First-principles data

intermetallic Ti₂RhPdGa₂ (P6̄m2, no. 187) by r²SCAN => number of 3d electrons per titanium atom in filled states 2.9, centre of gravity of the occupied Ti 3d states with respect to the Fermi energy -1.81 eV, number of 4d electrons per rhodium atom in filled states 8.3, centre of gravity of the occupied Rh 4d states with respect to the Fermi energy -3.06 eV, number of 4d electrons per palladium atom in filled states 9.2, centre of gravity of the occupied Pd 4d states with respect to the Fermi energy -4.06 eV